Calculated properties

MS2 run on SnNb2GaSb2 (P-4m2) (remark: doubtful: it includes the strain energy of another functional's geometry) finished: energy of formation = -0.37 eV/atom
PET-MAD-S 1.6 (machine-learned potential) run on K2CdSiS3Te (Cm) finished: energy of formation = -0.99 eV/atom
r²SCAN run on ZnMg3Te4 (P-43m, cubic) finished: energy of formation = -0.92 eV/atom
N12 run on Ta2SiB (P63/mmc) finished: energy of formation = -0.76 eV/atom